First-principles data

Crystal, Space group, Theory, Result
Ga3Pt2Mg3, Cmcm, DFT (r2SCAN), mean Bader basin volume V_Bader of Mg 6.5 Å^3; mean Bader basin volume V_Bader of Pt 30.7 Å^3; mean Bader basin volume V_Bader of Ga 20.6 Å^3
Cu2EuSrS2F2, P4mm, DFT (r2SCAN), Eu 5d orbital occupancy per atom 0.9; normalized first moment of the occupied Eu 5d projected density of states about the VBM -5.95 eV; Eu 4f orbital occupancy per atom 6.9; normalized first moment of the occupied Eu 4f projected density of states about the VBM -0.13 eV; Cu 3d orbital occupancy per atom 9.8; normalized first moment of the occupied Cu 3d projected density of states about the VBM -3.55 eV
RhLa4PTe2, P2/m, r²SCAN+rVV10, density 6.44 g/cm^3
Zr3Au4Zn4, Immm, DFT (r2SCAN), R(450 nm) 57 %; R(550 nm) 61 %; R(633 nm) 61 %; R(650 nm) 60 %